crystal  case  theory  remark  result
gas-phase reaction MoCl5 + cyclo[NHSiH2NHSiH2] → Mo(cyclo[NSiH2NHSiH2])Cl4 + HCl  second reactant: a molecular model of a silazane ring of two Si; surface modeled: silicon nitride  ωB97X-D3(BJ)  a structure keeps a stray imaginary mode  internuclear distance of the reacting H–N bond in the second reactant 1.00 angstrom; Mayer bond order of the second reactant's reacting hydrogen–nitrogen bond 0.96
gas-phase reaction NH3 + Si(OH)3(Si(OH)3) → SiH(OH)3 + Si(OH)3(NH2)  second reactant: a molecular model of an oxygen vacancy, which is an Si-Si bond; surface modeled: silica  ωB97X-D3(BJ)  -  length of the reacting H–N bond in the first reactant 1.01 angstrom; H–N Mayer bond order in the first reactant (reacting bond) 1.00; second-reactant Si-Si bond length for the bond that reacts 2.32 angstrom; Mayer bond order for the Si-Si bond of the second reactant that undergoes reaction 0.88; Hirshfeld atomic charge of Si at the reaction center in reactant 2 0.42 e
the transition state of the gas-phase reaction Ru(C2H5)Cp(CO) + cyclo[NHSiH2NHSiH2] → RuH(cyclo[NSiH2NHSiH2])(C2H5)Cp(CO)  singlet path; second reactant: a molecular model of a silazane ring of two Si; surface modeled: silicon nitride  ωB97X-D3(BJ)  -  length of the breaking H–N bond 1.58 angstrom; MBO of the breaking H–N bond 0.17; r(Ru–H) for the bond being formed 1.58 angstrom; Mayer bond index for the forming Ru-H bond 0.68; r(Ru–N) for the bond being formed 2.10 angstrom; Mayer bond index for the forming Ru-N bond 0.45
the gas-phase reaction NH3 + Si(OH)(OSiH3)3 → H2O + Si(NH2)(OSiH3)3  second reactant: a molecular model of a lone silanol; surface modeled: silica  ωB97X-D3(BJ)  -  length of the reacting H–N bond in the first reactant 1.01 angstrom; H–N Mayer bond order in the first reactant (reacting bond) 1.00; internuclear distance of the reacting Si–O bond in the second reactant 1.63 angstrom; Mayer bond order of the second reactant's reacting silicon–oxygen bond 1.34; Hirshfeld atomic charge of Si at the reaction center in reactant 2 0.61 e